[HISS] AgScSn (#186), substitutional indium impurity at the tin site (In_Sn), on 1 of 12 sublattice sites: density of states within about 0.4 eV of the Fermi level = 0.141 states/eV per atom
[hybrid DFT (HSE06)] CaPd12 (#191), substitutional nickel impurity at the palladium site (Ni_Pd) (10-fold site), on 1 of 36 sublattice sites (remark: doubtful): net spin moment of the cell = 11.72 μB
[DFT (PBEsol)] NbTe4 (C2/c), Pb substituting for Nb, 1 in 6: mean distance from the doped site to its 8 nearest neighbours = 3.254 Å, change in volume per atom = 4.898 %
[DFT (r2SCAN)] Ag3Ba3CaPd3Sr2 (#5): formation energy = -0.43 eV per atom
[DFT (r2SCAN)] AlNiRh2 (#225): lattice constant a = 5.907 Å, density = 9.392 g/cm³, mean distance to the nearest neighbour = 2.558 Å, shortest distance between two atoms = 2.558 Å
[DFT (r2SCAN)] InBi (indium bismuthide) (#186), (11-20) surface plane, d_slab = 9.5 Å: electron affinity = 3.88 eV
[DFT (PBEsol)] Sr3Al2Si2 (C2/m), Cd substituting for Al, 1 in 10: density of states within about 0.4 eV of the Fermi level = 0.368 states/eV per atom
[PET-MAD-S 1.6 (machine-learned potential)] Mg3RhZn8 (#8), neutral vacancy on the zinc sublattice (V_Zn) (site 3 of 4), 36-atom supercell, referenced to the pure elements (remark: doubtful: a label or description may not fit the structure that was computed): formation energy = 0.48 eV
[r2SCAN+rVV10] zincblende gallium antimonide (#216), substitutional carbon impurity at the gallium site (C_Ga), on 1 of 16 sublattice sites: substitution energy = 4.25 eV
[SevenNet-l3i5 (machine-learned potential)] AsCaPPd2 (#107), substitutional tin impurity at the arsenic site (Sn_As), on 1 of 9 sublattice sites: substitution energy = 0.39 eV
[optB86b-vdW] NbSe7TeW3 (#156): density of states within about 0.4 eV of the Fermi level = 0.279 states/eV per atom
[DFT (PBEsol)] Hg2SeTe(1 1 0) slab (#31), d_slab = 12.0 Å: ionization potential = 5.23 eV